Computed values

We ran a collision-limit estimate on r2SCAN-D4//PBE0-D3(BJ) on the gas-phase reaction GaBr3(py) → GaBr3 + pyridine (py: pyridine) (remark: not checked against measurements) and found that its maximum possible log10 k∞ at 200 °C, k∞ in s⁻¹ is 3.5, its maximum possible log10 k∞ at 300 °C, k∞ in s⁻¹ is 6.1 and its maximum possible log10 k∞ at 400 °C, k∞ in s⁻¹ is 7.9. We ran HSE06 on a Zr vacancy in O4SiZr (I41/amd) (spin-polarized, total moment 1 μB at charge state -3 and 0 μB at charge state -4) (remark: one charge is never the lowest (negative U)) and found that its ΔQ (-3/-4) is 2.14 amu^½ Å and its largest single-atom relaxation between charge states -3 and -4 is 0.19 Å.